disordered RuO2 layer on Ru(0001), with 3.8 OH per nm² (a model of ruthenium's native oxide), reaction Ru(EtCp)2 → C14H17Ru* + H* (by C-H scission, on the surface's metal atoms; Ru(EtCp)2 = bis(ethylcyclopentadienyl)ruthenium) at a full inhibitor layer of (dimethylamino)trimethylsilane (bound by SiMe3(NMe2) + H* → SiC3H9* + C2H7N; 2.5 per nm²), less one molecule per cell,, simulation cell cross-section 1.57 nm² by rev-vdW-DF2//r2SCAN+rVV10 (remark: not checked against measurements; from a constrained structure, not a true saddle; its electronic state is in doubt; one patch of a glass that a learned potential made) -> shift of the transition-state energy by the inhibitor (inhibited less uninhibited surface, each at its best site) 0.37 eV
amorphous Al2O3 with 7.2 OH/nm², reaction O-H* + MoF6 → O-MoF5* + HF at a full inhibitor layer of ethanol (bound by EtOH + OH* → C2H5O* + H2O; 5.4 per nm²), simulation cell cross-section 1.11 nm² by HSE06-D3(BJ)//r2SCAN+rVV10 (remark: not checked against measurements; from a constrained structure, not a true saddle; one patch of a glass that a learned potential made; the slab has a lower form) -> shift of the transition-state energy by the inhibitor (inhibited less uninhibited surface, each at its best site) 0.73 eV